[HSE06 on r2SCAN geometries] amorphous multicomponent oxide with In, Ga and Zn cations in a mole ratio of 2:1:2, In atom (bonded to 5 O; to 6 O without the defect; 2.35 Å from the defect) at an O vacancy (charge +2; the missing O was bonded to 3 In; nearest metals In at 2.3 Å, In at 2.4 Å, In at 2.5 Å, Zn at 3.2 Å and In at 3.4 Å) (remark: such values missed their lab check, which had only other elements; a learned potential made the glass; includes a lasting rearrangement of the glass): quadrupole coupling C_Q of ¹¹⁵In = 146 MHz
[r2SCAN meta-GGA] amorphous indium gallium oxide with an atomic In:Ga ratio of 1:5, O atom (bonded to 3 Ga at 1.82 to 1.88 Å) (the higher in coupling of 2 such), defect-free, quenched sample 4 (remark: such values missed their lab check; a learned potential made the glass): quadrupole coupling C_Q of ¹⁷O = 5.26 MHz, field-gradient asymmetry η = 0.51
[r2SCAN-D4//ωB97X-D3(BJ)] e⁻ + Pt(OH)(hexafluoroacetylacetonate) → Pt(OH) + rearranged hexafluoroacetylacetonate⁺ + 2 e⁻ in the gas phase, hfac: hexafluoroacetylacetonato (remark: not checked against measurements): thermochemical threshold energy at 0 K = 13.78 eV
[DD-PBE0] interstitial H in a non-crystalline In-Sn-Zn mixed oxide (In:Sn:Zn = 4:1:1 by moles of metal), Fermi level at the conduction band minimum, against ½H2 (remark: a learned potential made the glass; not checked against measurements; some of its traps are shallow in r2SCAN, and may ionise in a larger cell): standard deviation over sites of the formation energy (charge -1) = 0.53 eV